Simulation summary

| compound | space group | system | measured | method | remark | E_vac − E_VBM [eV] |
|---|---|---|---|---|---|---|
| NaCuTe(001) surface | P4/nmm | - | - | DFT (r2SCAN) | - | 2.89 |
| Bi2(PO4)Cl3(001) surface | P2_1/m | - | - | r2SCAN+rVV10 | - | 8.62 |
| tiemannite (mercury selenide) | - | (100) surface plane | HgSe (F-43m): ionisation energy 5.8 eV (photoelectric threshold) | DFT (PBE) | - | 5.32 |
| strontium orthotitanate(100) surface | P2_1/c | - | - | DFT (r2SCAN) | - | 5.72 |
| alpha-Y2TiO5(210) surface | - | - | - | DFT (r2SCAN) | - | 6.58 |
| Nd2TeS2 | P-3m1 | (01-11) surface | - | DFT (r2SCAN) | 4f levels left out | 5.57 |
| SiNF(010) surface | Pca2_1 | - | - | r2SCAN+D4 | - | 8.73 |